Crystal  Case  Method  Remark  Trap level (-1/-2) below E_C of a-ZrO₂ [eV]  Fermi level above the amorphous SiO₂ VBM at which charge states -1 and -2 have equal formation energy [eV]  Trap level (-1/-2) below E_C of a-SiO₂ [eV]
interstitial O near the interface of amorphous ZrO2 on amorphous SiO2  0.4 Å into the amorphous ZrO2 from interface 1, bonded to 1 O + 1 Zr at charge +2, bonded to 1 Si + 1 Zr at charge -2  hybrid DFT (HSE06)  one site in one model; a metastable level; includes a wider rearrangement of the stack; not converged with the cell's size; this method missed its lab check  3.95  1.89  5.58